First-principles data

K₂CrSbF₆ [R3̄m, No. 166] | r²SCAN+U | heat of formation -2.53 eV/atom
CsOH·3H2O [Cm] | r²SCAN+rVV10 | heat of formation -1.21 eV/atom
ThTiB₄ [Cmmm, No. 65] | DFT (PBE) | heat of formation -0.69 eV/atom
Pb(OH)₃ [P3, No. 143] | r²SCAN+rVV10 | heat of formation -1.06 eV/atom
spinel nickel germanate | r²SCAN+U | heat of formation -1.59 eV/atom
CuGa₂O₄ (copper(II) gallate) [I4₁/amd, No. 141] | r²SCAN+rVV10 | heat of formation -1.70 eV/atom; vs measured: CuGa2O4 (Fd-3m): formation enthalpy -1228 kJ/mol (298 K)
Cs2ThF6 [C2/m] | HSE06 hybrid DFT | heat of formation -3.69 eV/atom
Gd₃Mn₇Bi₁₀ [R3̄m, No. 166] | r²SCAN+rVV10 | heat of formation -0.34 eV/atom
BiOF [P4/mmm] | DFT (PBE) | heat of formation -1.75 eV/atom
Ba₂MnF₆ [I4/mmm, No. 139] | r²SCAN+U | heat of formation -3.76 eV/atom
NaRa2OsO6 [R-3m] | r2SCAN meta-GGA | heat of formation -2.11 eV/atom
Ca₃Ni₂Cu₂Si₄ [Immm, No. 71] | r2SCAN meta-GGA | heat of formation -0.54 eV/atom
KCr₃S₅ [C2/m, No. 12] | r2SCAN meta-GGA | heat of formation -1.16 eV/atom
Pd₈Zn [I4/mmm, No. 139] | r2SCAN meta-GGA | heat of formation -0.17 eV/atom
SrNi₄Si₄ [I4/m, No. 87] | r2SCAN meta-GGA | heat of formation -0.50 eV/atom
K₂TiReO₆ [Fm3̄m, No. 225] | DFT (PBE) | heat of formation -2.16 eV/atom